Q: What does LDA + Kubo-Greenwood on PBEsol geometries give for randomly placed interstitial C atoms in NiSi (Pnma) (3.1 per 100 lattice sites, begun on the site that a learned potential chose, atoms at rest, averaged over directions) (remark: not checked against measurements; the interstitials may not be on their most stable site; another site could change it twofold or more; many defects may have changed form on relaxing)?
A: The residual resistivity is 79.6 μΩ cm and the residual resistivity per defect concentration is 25 μΩ cm per % of sites.

Q: What does PBEsol + Kubo-Greenwood give for randomly distributed substitutional Si on Hf sites in cubic HfN (No. 225) (Hf-site fraction 6%, overall site fraction 2.9/100, no phonons, direction-averaged) (remark: not checked against measurements)?
A: The residual resistivity is 27.9 μΩ cm and the residual resistivity per defect concentration is 9.7 μΩ cm per % of sites.

Task: estimate the r2SCAN + Kubo-Greenwood on PBEsol geometries result for randomly distributed substitutional Ge on Si sites in cubic CoSi₂ (No. 225) (Si-site fraction 18%, overall site fraction 12.1/100, no phonons, direction-averaged) (remark: not checked against measurements; the extrapolation to zero broadening is over 20% unsure).
Answer: residual resistivity 2.4 μΩ cm and residual resistivity per defect concentration 0.20 μΩ cm per % of sites

Q: What does PBEsol + Kubo-Greenwood give for C atoms randomly occupying interstitial sites in tetragonal CuAl₂ (No. 140) (2.9 defects per 100 lattice sites, static lattice, directionally averaged) (remark: not checked against measurements)?
A: The residual resistivity is 25.3 μΩ cm and the residual resistivity per defect concentration is 8.9 μΩ cm per % of sites.